First-principles data

Q: What does LDA give for trigonal Eu2H3Cl [P-3m1]?
A: The total magnetic moment per atom is 2.33 μB per atom.